When a surface Ru atom (bonded to O and 9 Ru, and to O of the adsorbate; 1.1 Å below the adsorbate-free surface's top heavy atom) beside intact adsorbed 2,2,6,6-tetramethyl-3,5-heptanedione (enol) on Ru(0001), with a quarter layer of O in hcp hollows (2×2) (coverage 0.57 per nm²) is calculated with r²SCAN+rVV10, the bond length Ru-O is 2.03 Å, the shortest bond length Ru-Ru is 2.56 Å, the longest bond length Ru-Ru is 2.89 Å and the bond length Ru-O (to the adsorbate) is 2.48 Å.